DFT results

With LDA, we obtain for ordered GeS$_{0.5}$Se$_{1.5}$ (Cm, monoclinic) a calculated maximum bandgap in the neighbourhood of the Fermi energy of 0.900 eV and a calculated HOMO-LUMO gap of 0.900 eV.
With PBEsol, we obtain for the (11$\bar{2}$0) surface plane of K1 Sc1 Se1 Te1 (R3m, rhombohedral) (8.2 Å thick) a calculated band gap of 1.46 eV.
Calculations on $\mathrm{Sr_{Zr}}$ in Zr$_{4}$Co$_{7}$Ge$_{6}$ (zirconium cobalt germanide) (Im$\bar{3}$m, cubic) (site fraction 1/8) with PBEsol yield a ΔE$_{sub}$ of 2.57 eV.
With evGW@r²SCAN, we obtain for neutral $\mathrm{Sc_{Cr}}$ in RbScCr$_{2}$O$_{8}$ (rubidium scandium chromium oxide) (C2/m, monoclinic) (supercell size: 36 atoms) a calculated maximum bandgap in the neighbourhood of the Fermi energy of 6.036 eV and a calculated HOMO-LUMO gap of 6.036 eV.
With MACE-MPA-0 (machine-learned potential), we obtain for C8 Hf2 Nb2 Ta1 Ti3 (P1, triclinic) an average volume per atom of 11.2 A^3/atom.
With DD-RSH-CAM, we obtain for neutral $\mathrm{Va_{Ag}}$ in AgVF$_{6}$ (silver vanadium fluoride) (C2/m, monoclinic) (supercell size: 32 atoms) (remark: doubtful: the run may have ended in a false, metastable or unconverged electronic or spin state) a calculated maximum bandgap in the neighbourhood of the Fermi energy of 1.829 eV, a calculated HOMO-LUMO gap of 0.000 eV and a maximum atom-resolved spin moment of 0.603 Bohr magnetons.
Calculations on the (001) surface of SrCa3Rh (P-1) (21.1 Å film) with PBEsol yield a work function Φ of 2.63 eV.
Calculations on neutral $\mathrm{As_{i}}$ in ordered In$_{0.8}$Al$_{0.2}$As$_{0.8}$Sb$_{0.2}$ (I$\bar{4}$m2, tetragonal) (supercell size: 30 atoms) with r2SCAN yield a maximum host-atom displacement of 0.519 Å.
Calculations on the (100) surface plane of V$_{5}$Mo intermetallic (C2/m, monoclinic) (11.0 Å thick) with HISS (remark: doubtful: it includes the strain energy of another functional's geometry) yield a surface energy γ of 2.88 J m-2.
Calculations on Ta3VW2 (P4/mmm) with PBEsol yield a bulk modulus B of 238 GPa.
Calculations on ordered Cs$_{0.5}$Rb$_{0.5}$BiH (P1, triclinic) with PBEsol+D3(BJ) (remark: doubtful: it includes the strain energy of another functional's geometry) yield a mixing enthalpy with respect to C2/m CsBiH and C2/m RbBiH of 5.613 meV/atom.
Calculations on neutral $\mathrm{Ti_{Si}}$ in O4 Si1 Ti1 (P$\bar{4}$2$_{1}$m, tetragonal) (supercell size: 48 atoms) with PBEsol yield a calculated maximum bandgap in the neighbourhood of the Fermi energy of 1.553 eV and a calculated HOMO-LUMO gap of 1.553 eV.
Calculations on $\mathrm{Si_{Sn}}$ in ordered Sn$_{0.1}$Ge$_{0.9}$ (I$\bar{4}$m2, tetragonal) (site fraction 1/5) with r2SCAN yield a N(E) within ~0.4 eV of E$_{F}$ of 0.024 states/eV per atom.
With r2SCAN, we obtain for Ge1 Mo1 Si1 (I4mm, tetragonal) a theoretical density of 7.671 g/cm3, a mean nearest-neighbour (NN) spacing of 2.614 Å and a mean bond length at the Si site for 10-fold coordination of 2.665 Å.
With SevenNet-0 (machine-learned potential), we obtain for ZrNbO$_{4}$ (zirconium niobium oxide) (I4$_{1}$md, tetragonal) a bulk modulus B of 199 GPa.
With LDA, we obtain for Pb substituting for Cd in CdHgTe2 (I-42d) (1 in 8) (remark: doubtful: it includes the strain energy of another functional's geometry) a ΔE$_{sub}$ of 0.84 eV.